When one H2 molecule in amorphous As₂Se₃ network is calculated with r2SCAN on r2SCAN+rVV10 geometries (remark: not checked against measurements; a learned potential made the glass; in some cells a lower path may be missing, or the top is approximate, as no saddle converged), the overall permeation barrier along the optimal minimum-energy path (MEP) through the glass, referenced to the isolated gas species (5-cell median) is 0.61 eV and the median of E_TS − E_min for diffusion over 5 cells (TS: highest point of the easiest path through the glass, min: lowest-energy site) is 0.58 eV. When one He atom in amorphous In₂O₃ network (at one cell's bottleneck, in a ring of 3 In and 3 O atoms, centred 1.82 Å from the nearest atom of the undisturbed glass, closest contact He to O 2.03 Å) is calculated with PBE0-D3(BJ) on r2SCAN+rVV10 geometries (remark: not checked against measurements; a learned potential made the glass), the gas permeation barrier, taken as the maximum insertion energy along the easiest path through the glass with respect to the free gas is 1.79 eV and the diffusion barrier (highest point on the lowest-barrier path through the glass, relative to the lowest-energy site) is 1.71 eV. When one He atom in amorphous GeSe₂ network (at one cell's bottleneck, in a ring of 10 Ge and 10 Se atoms, centred 2.5 Å from the nearest atom of the undisturbed glass, closest contact He to Se 2.70 Å) is calculated with PBE0-D3(BJ) on r2SCAN+rVV10 geometries (remark: not checked against measurements; a learned potential made the glass), the gas permeation barrier, taken as the maximum insertion energy along the easiest path through the glass with respect to the free gas is 0.17 eV and the diffusion barrier (highest point on the lowest-barrier path through the glass, relative to the lowest-energy site) is 0.21 eV. When one He atom in amorphous Sc2O3 (at one cell's bottleneck, in a ring of 3 Sc and 3 O atoms, centred 1.82 Å from the nearest atom of the undisturbed glass, closest contact He to Sc 1.92 Å) is calculated with rev-vdW-DF2 on r2SCAN+rVV10 geometries (remark: not checked against measurements; a learned potential made the glass), the gas permeation barrier, taken as the maximum insertion energy along the easiest path through the glass with respect to the free gas is 1.76 eV and the diffusion barrier (highest point on the lowest-barrier path through the glass, relative to the lowest-energy site) is 1.48 eV. We ran r2SCAN on r2SCAN+rVV10 geometries on one H2 molecule in amorphous Y2O3 (remark: not checked against measurements; a learned potential made the glass; for the intact gas, which may also react with the glass; in some cells counted from a lower form of the glass, or a lower path may be missing) and found that its overall permeation barrier along the optimal minimum-energy path (MEP) through the glass, referenced to the isolated gas species (5-cell median) is 1.65 eV and its median of E_TS − E_min for diffusion over 5 cells (TS: highest point of the easiest path through the glass, min: lowest-energy site) is 1.47 eV. We ran PBE0-D3(BJ) on r2SCAN+rVV10 geometries on one Kr atom in amorphous carbon-doped silicon oxide (SiCOH) with a methyl/Si molar ratio of unity (represented by Si₂₂C₂₂O₃₃H₆₆) (remark: not checked against measurements; the glass is a bond-switching model; in some cells the gas only turns or shifts at the saddle, or the top is approximate, as no saddle converged, or what the saddle joins is unconfirmed, or the barrier is only a lower bound for its path, or one of the path's saddles is unconfirmed, so the barrier may be too low) and found that its overall permeation barrier along the optimal minimum-energy path (MEP) through the glass, referenced to the isolated gas species (5-cell median) is 0.35 eV and its median of E_TS − E_min for diffusion over 5 cells (TS: highest point of the easiest path through the glass, min: lowest-energy site) is 0.59 eV. We ran PBE0-D3(BJ) on r2SCAN+rVV10 geometries on one N2 molecule in amorphous Y₂Si₂O₇ network (at one cell's bottleneck, in a ring of 3 Y, 2 Si and 5 O atoms, centred 1.74 Å from the nearest atom of the undisturbed glass, closest contact N to O 2.27 Å) (remark: not checked against measurements; a learned potential made the glass; bonds of the glass change; a lower path may be missing) and found that its gas permeation barrier, taken as the maximum insertion energy along the easiest path through the glass with respect to the free gas is 2.78 eV and its diffusion barrier (highest point on the lowest-barrier path through the glass, relative to the lowest-energy site) is 2.38 eV. We ran r2SCAN on r2SCAN+rVV10 geometries on one Ne atom in amorphous Al₂SiO₅ network (at one cell's bottleneck, in a ring of 4 Al, 2 Si and 6 O atoms, centred 1.86 Å from the nearest atom of the undisturbed glass, closest contact Ne to O 2.25 Å) (remark: not checked against measurements; a learned potential made the glass) and found that its gas permeation barrier, taken as the maximum insertion energy along the easiest path through the glass with respect to the free gas is 1.74 eV and its diffusion barrier (highest point on the lowest-barrier path through the glass, relative to the lowest-energy site) is 1.73 eV. When one He atom in Si₅₂N₅₆H₁₆ supercell representing Si-rich amorphous SiN:H with 13 at% H (at one cell's bottleneck, in a ring of 5 Si and 5 N atoms, centred 1.08 Å from the nearest atom of the undisturbed glass, closest contact He to H 1.72 Å) is calculated with PBE0-D3(BJ) on r2SCAN+rVV10 geometries (remark: not checked against measurements; the glass is a bond-switching model), the gas permeation barrier, taken as the maximum insertion energy along the easiest path through the glass with respect to the free gas is 1.62 eV and the diffusion barrier (highest point on the lowest-barrier path through the glass, relative to the lowest-energy site) is 1.63 eV. We ran r2SCAN+rVV10 on one Ne atom in amorphous La₂Si₂O₇ network (at one cell's bottleneck, in a ring of 3 La, 2 Si and 5 O atoms, centred 1.39 Å from the nearest atom of the undisturbed glass, closest contact Ne to O 2.40 Å) (remark: not checked against measurements; a learned potential made the glass; bonds of the glass change; the energy may include a settling of the glass; the top is approximate, as no saddle converged) and found that its gas permeation barrier, taken as the maximum insertion energy along the easiest path through the glass with respect to the free gas is 1.53 eV, its diffusion barrier (highest point on the lowest-barrier path through the glass, relative to the lowest-energy site) is 1.52 eV and its zero-point contribution to the permeation barrier is 0.03 eV. When one triplet O2 molecule in amorphous Ta₂O₅ network (at one cell's bottleneck, in a ring of 6 Ta and 6 O atoms, centred 1.67 Å from the nearest atom of the undisturbed glass, closest contact O to O 2.32 Å) is calculated with rev-vdW-DF2 on r2SCAN+rVV10 geometries (remark: not checked against measurements; a learned potential made the glass; bonds of the glass change; the search can miss sites where the gas takes an electron or reacts), the gas permeation barrier, taken as the maximum insertion energy along the easiest path through the glass with respect to the free gas is 2.14 eV and the diffusion barrier (highest point on the lowest-barrier path through the glass, relative to the lowest-energy site) is 2.03 eV. We ran r2SCAN on r2SCAN+rVV10 geometries on one He atom in amorphous TiSi₂O₆ network (remark: not checked against measurements; a learned potential made the glass) and found that its overall permeation barrier along the optimal minimum-energy path (MEP) through the glass, referenced to the isolated gas species (5-cell median) is 0.30 eV. We ran rev-vdW-DF2 on r2SCAN+rVV10 geometries on one triplet O2 molecule in amorphous ZrO₂ network (at one cell's bottleneck, in a ring of 5 Zr and 5 O atoms, centred 1.09 Å from the nearest atom of the undisturbed glass, closest contact O to O 2.15 Å) (remark: not checked against measurements; a learned potential made the glass; bonds of the glass change; the search can miss sites where the gas takes an electron or reacts; for the intact gas, which may also react with the glass; the gas is partly an ion, which semilocal DFT favours; some of the gas's spin passes to the glass; one of the path's saddles is unconfirmed, so the barrier may be too low; a lower path may be missing) and found that its gas permeation barrier, taken as the maximum insertion energy along the easiest path through the glass with respect to the free gas is 5.04 eV and its diffusion barrier (highest point on the lowest-barrier path through the glass, relative to the lowest-energy site) is 4.34 eV. We ran r2SCAN on r2SCAN+rVV10 geometries on one Kr atom in hydrogenated amorphous silicon, with 10% H (modelled as H12Si108) (at one cell's bottleneck, in a ring of 11 Si atoms, centred 1.74 Å from the nearest atom of the undisturbed glass, closest contact Kr to H 2.46 Å) (remark: not checked against measurements; a learned potential made the glass; bonds of the glass change) and found that its gas permeation barrier, taken as the maximum insertion energy along the easiest path through the glass with respect to the free gas is 5.18 eV and its diffusion barrier (highest point on the lowest-barrier path through the glass, relative to the lowest-energy site) is 5.13 eV. We ran r2SCAN+rVV10 on one Ar atom in amorphous HfAl₂O₅ network (remark: not checked against measurements; a learned potential made the glass; in some cells the top is approximate, as no saddle converged, or one of the path's saddles is unconfirmed, so the barrier may be too low, or a lower path may be missing) and found that its overall permeation barrier along the optimal minimum-energy path (MEP) through the glass, referenced to the isolated gas species (5-cell median) is 5.24 eV and its ZPE-corrected permeation barrier (highest point on the lowest-barrier path through the glass, relative to the free gas, median of 5 cells) is 5.27 eV. We ran PBE0-D3(BJ) on r2SCAN+rVV10 geometries on one H2O molecule in amorphous Nb2O5 (at one cell's bottleneck, centred 2.38 Å from the nearest atom of the undisturbed glass, closest contact H to O 1.65 Å) (remark: not checked against measurements; a learned potential made the glass; bonds of the glass change; for the intact gas, which may also react with the glass; a lower path may be missing) and found that its gas permeation barrier, taken as the maximum insertion energy along the easiest path through the glass with respect to the free gas is -0.33 eV and its diffusion barrier (highest point on the lowest-barrier path through the glass, relative to the lowest-energy site) is 1.05 eV. When one HCl molecule in amorphous SiO2 of ordinary density, built by bond switching (at one cell's bottleneck, in a ring of 9 Si and 9 O atoms, centred 1.92 Å from the nearest atom of the undisturbed glass, closest contact H to O 2.20 Å) is calculated with rev-vdW-DF2 on r2SCAN+rVV10 geometries (remark: not checked against measurements; the glass is a bond-switching model), the gas permeation barrier, taken as the maximum insertion energy along the easiest path through the glass with respect to the free gas is 1.37 eV and the diffusion barrier (highest point on the lowest-barrier path through the glass, relative to the lowest-energy site) is 1.77 eV. When one H2 molecule in amorphous GeO2 (at one cell's bottleneck, in a ring of 11 Ge and 11 O atoms, centred 2.15 Å from the nearest atom of the undisturbed glass, closest contact H to O 2.08 Å) is calculated with r2SCAN+rVV10 (remark: not checked against measurements; a learned potential made the glass), the gas permeation barrier, taken as the maximum insertion energy along the easiest path through the glass with respect to the free gas is 0.55 eV, the diffusion barrier (highest point on the lowest-barrier path through the glass, relative to the lowest-energy site) is 0.68 eV and the zero-point contribution to the permeation barrier is 0.17 eV. When one triplet O2 molecule in amorphous TiO2 (at one cell's bottleneck, centred 1.35 Å from the nearest atom of the undisturbed glass, closest contact O to Ti 2.16 Å) is calculated with r2SCAN+rVV10 (remark: not checked against measurements; a learned potential made the glass; bonds of the glass change; the search can miss sites where the gas takes an electron or reacts; what the saddle joins is unconfirmed; the gas is partly an ion, which semilocal DFT favours; some of the gas's spin passes to the glass; the barrier is only a lower bound for its path; a lower path may be missing; the top is approximate, as no saddle converged), the gas permeation barrier, taken as the maximum insertion energy along the easiest path through the glass with respect to the free gas is 3.39 eV, the diffusion barrier (highest point on the lowest-barrier path through the glass, relative to the lowest-energy site) is 2.89 eV and the zero-point contribution to the permeation barrier is 0.04 eV. When one NO molecule in porous organosilicate glass (SiCOH) with two methyl groups to three Si (modelled as Si27C18O45H54) (at one cell's bottleneck, centred 2.66 Å from the nearest atom of the undisturbed glass, closest contact N to H 2.71 Å) is calculated with r2SCAN+rVV10 (remark: not checked against measurements; the glass is a bond-switching model; the search can miss sites where the gas takes an electron or reacts; the top is approximate, as no saddle converged), the gas permeation barrier, taken as the maximum insertion energy along the easiest path through the glass with respect to the free gas is -0.19 eV, the diffusion barrier (highest point on the lowest-barrier path through the glass, relative to the lowest-energy site) is 0.06 eV and the zero-point contribution to the permeation barrier is 0.01 eV. We ran PBE0-D3(BJ) on r2SCAN+rVV10 geometries on one Ne atom in amorphous MgSiO₃ network (at one cell's bottleneck, in a ring of 1 Mg, 4 Si and 5 O atoms, centred 1.77 Å from the nearest atom of the undisturbed glass, closest contact Ne to O 2.28 Å) (remark: not checked against measurements; a learned potential made the glass) and found that its gas permeation barrier, taken as the maximum insertion energy along the easiest path through the glass with respect to the free gas is 1.92 eV and its diffusion barrier (highest point on the lowest-barrier path through the glass, relative to the lowest-energy site) is 1.84 eV. When one H2 molecule in amorphous MgAl₂O₄ network (at one cell's bottleneck, in a ring of 2 Al, 2 Mg and 4 O atoms, centred 1.18 Å from the nearest atom of the undisturbed glass, closest contact H to Mg 1.86 Å) is calculated with rev-vdW-DF2 on r2SCAN+rVV10 geometries (remark: not checked against measurements; a learned potential made the glass; bonds of the glass change), the gas permeation barrier, taken as the maximum insertion energy along the easiest path through the glass with respect to the free gas is 1.54 eV and the diffusion barrier (highest point on the lowest-barrier path through the glass, relative to the lowest-energy site) is 1.35 eV. When one H2 molecule in amorphous Hf₂Si₂O₅N₂ network (at one cell's bottleneck, in a ring of 3 Hf, 4 Si, 3 N and 4 O atoms, centred 1.86 Å from the nearest atom of the undisturbed glass, closest contact H to O 2.13 Å) is calculated with r2SCAN on r2SCAN+rVV10 geometries (remark: not checked against measurements; a learned potential made the glass), the gas permeation barrier, taken as the maximum insertion energy along the easiest path through the glass with respect to the free gas is 0.88 eV and the diffusion barrier (highest point on the lowest-barrier path through the glass, relative to the lowest-energy site) is 0.88 eV. We ran r2SCAN on r2SCAN+rVV10 geometries on one Ar atom in amorphous Na₂Si₂O₅ network (at one cell's bottleneck, in a ring of 3 Na, 3 Si and 6 O atoms, centred 1.04 Å from the nearest atom of the undisturbed glass, closest contact Ar to Na 2.58 Å) (remark: not checked against measurements; a learned potential made the glass; bonds of the glass change) and found that its gas permeation barrier, taken as the maximum insertion energy along the easiest path through the glass with respect to the free gas is 2.01 eV and its diffusion barrier (highest point on the lowest-barrier path through the glass, relative to the lowest-energy site) is 1.87 eV. We ran PBE0-D3(BJ) on r2SCAN+rVV10 geometries on one Cl2 molecule in a-SiO₂ with OH:Si = 1:6 (Si₃₆O₇₅H₆ cell) (at one cell's bottleneck, in a ring of 10 Si and 10 O atoms, centred 1.65 Å from the nearest atom of the undisturbed glass, closest contact Cl to H 2.58 Å) (remark: not checked against measurements; the glass is a bond-switching model) and found that its gas permeation barrier, taken as the maximum insertion energy along the easiest path through the glass with respect to the free gas is 1.36 eV and its diffusion barrier (highest point on the lowest-barrier path through the glass, relative to the lowest-energy site) is 1.94 eV. When one Ar atom in amorphous SnO₂ network (at one cell's bottleneck, in a ring of 5 Sn and 5 O atoms, centred 1.63 Å from the nearest atom of the undisturbed glass, closest contact Ar to O 2.40 Å) is calculated with PBE0-D3(BJ) on r2SCAN+rVV10 geometries (remark: not checked against measurements; a learned potential made the glass; bonds of the glass change), the gas permeation barrier, taken as the maximum insertion energy along the easiest path through the glass with respect to the free gas is 4.41 eV and the diffusion barrier (highest point on the lowest-barrier path through the glass, relative to the lowest-energy site) is 4.29 eV. When one N2 molecule in a-SiOₓ (x = 1.75, Si₄₀O₇₀ model) (at one cell's bottleneck, in a ring of 7 Si and 7 O atoms, centred 1.96 Å from the nearest atom of the undisturbed glass, closest contact N to O 2.54 Å) is calculated with PBE0-D3(BJ) on r2SCAN+rVV10 geometries (remark: not checked against measurements; the glass is a bond-switching model), the gas permeation barrier, taken as the maximum insertion energy along the easiest path through the glass with respect to the free gas is 1.08 eV and the diffusion barrier (highest point on the lowest-barrier path through the glass, relative to the lowest-energy site) is 1.40 eV. We ran rev-vdW-DF2 on r2SCAN+rVV10 geometries on one Ne atom in amorphous ZnSnO₃ network (remark: not checked against measurements; a learned potential made the glass; in some cells the energy may include a settling of the glass, or the gas only turns or shifts at the saddle) and found that its overall permeation barrier along the optimal minimum-energy path (MEP) through the glass, referenced to the isolated gas species (3-cell median) is 2.28 eV. When one H2 molecule in amorphous Zr2Al2O7 (at one cell's bottleneck, centred 1.78 Å from the nearest atom of the undisturbed glass, closest contact H to O 1.82 Å) is calculated with r2SCAN on r2SCAN+rVV10 geometries (remark: not checked against measurements; a learned potential made the glass; for the intact gas, which may also react with the glass; the gas only turns or shifts at the saddle), the gas permeation barrier, taken as the maximum insertion energy along the easiest path through the glass with respect to the free gas is 2.38 eV and the diffusion barrier (highest point on the lowest-barrier path through the glass, relative to the lowest-energy site) is 2.22 eV. When one NH3 molecule in borophosphosilicate glass with three B and two P to 14 Si (modelled as Si28B6P4O75) (at one cell's bottleneck, in a ring of 9 Si, 1 B, 2 P and 12 O atoms, centred 2.25 Å from the nearest atom of the undisturbed glass, closest contact H to O 2.10 Å) is calculated with r2SCAN+rVV10 (remark: not checked against measurements; the glass is a bond-switching model; the barrier is only a lower bound for its path; a lower path may be missing), the gas permeation barrier, taken as the maximum insertion energy along the easiest path through the glass with respect to the free gas is 0.08 eV, the diffusion barrier (highest point on the lowest-barrier path through the glass, relative to the lowest-energy site) is 1.55 eV and the zero-point contribution to the permeation barrier is 0.08 eV. We ran r2SCAN on r2SCAN+rVV10 geometries on one Ar atom in amorphous CaMgSi₂O₆ network (remark: not checked against measurements; a learned potential made the glass; in some cells a lower path may be missing, or the top is approximate, as no saddle converged) and found that its overall permeation barrier along the optimal minimum-energy path (MEP) through the glass, referenced to the isolated gas species (5-cell median) is 2.66 eV and its median of E_TS − E_min for diffusion over 5 cells (TS: highest point of the easiest path through the glass, min: lowest-energy site) is 2.61 eV.